DFT results

Formula, Space group, Functional, Heat of formation [eV per atom]
GaAlAsSb, P3m1, MACE-MPA-0 (machine-learned potential), -0.3
Ge3C, P-6m2, DFT-PBE, 0.6